DFT results

Ba4In2Te2S5 [P4/mbm], (101) surface, ending in Ba over Te, from the bulk band edges by r2SCAN+rVV10 => EA 1.9 eV
Ba2ZnS3(100) slab [Pnma], terminated by half a layer of Ba, with S beneath, from the bulk band edges by r2SCAN+rVV10 => EA 2.3 eV
C6H2Cl3OTl(20-1) slab [C2/c], terminated by HCl (out of TlHOCl), with C, C, Cl (out of HCl), C, C, H (out of HCl), C, C, TlO (out of TlHOCl) and Cl beneath, from the bulk band edges by HSE06 => EA 2.5 eV
BaCuO2(001) slab [Cmcm], BaCuO2-terminated, with BaCuO2, pattern: 2 of 2 that end so beneath, from the bulk band edges by HSE06 => EA 1.1 eV
Na4Fe2O5 [P21/c], (10-2) surface, ending in O over Na, from the bulk band edges by r2SCAN+U => EA 2.2 eV
AgVOF4(001) slab [P2_1/c], F-terminated, with F beneath, from the bulk band edges by HSE06 => EA 6.0 eV
cubic SrSnO3 [Pm-3m], (100) surface, ending in SrO over SnO2, from the bulk band edges by HSE06 => EA 2.3 eV
alpha-BaZn2As2 [Pnma], (100) surface, ending in half a plane of Ba over As, Zn, Zn, As, As, Zn, Zn, As, 2 Ba and As, from the bulk band edges by r²SCAN => EA 2.0 eV
Ba4Mg(CN2)4F2(100) slab [P2_1/c], N-terminated, with C beneath, from the bulk band edges by HSE06 => EA 1.4 eV
KSrNb2O6F(001) slab [Immm], K-terminated, with 2 O beneath, from the bulk band edges by HSE06 => EA 2.0 eV
In2AlN3(110) slab [Cmc2_1], InAlN-terminated, with N beneath, from the bulk band edges by r²SCAN => EA 4.3 eV
Ga2GeSe(101) slab [I-42d], terminated by half a layer of Ga, with Se beneath, from the bulk band edges by r²SCAN => EA 4.1 eV
NiMn4O8(100) slab [C2/m], O-terminated, with NiMn2O2 beneath, from the bulk band edges by r2SCAN+U => EA 4.3 eV
Sn5O2(PO4)2(010) slab [P-1], O-terminated, with O and 2 Sn beneath, from the bulk band edges by r²SCAN => EA 3.2 eV
LiSCN [Pnma], (111) surface, ending in S over Li (out of LiS) and C, from the bulk band edges by HSE06 => EA 1.9 eV
CuMg2GaS4(101) slab [I-42m], terminated by half a layer of Cu, with S beneath, from the bulk band edges by HSE06 => EA 3.2 eV